Simulation summary

Q: What does r²SCAN give for Ni substituting for Ti at the (113) twin boundary in C54 TiSi2 (one solute atom per 0.72 nm², with a the shortest axis and c the longest) (remark: not checked against measurements)?
A: The ΔE_seg for the lowest-energy segregation site, bulk TiSi2 substitutional reference (negative = attractive) is -1.89 eV.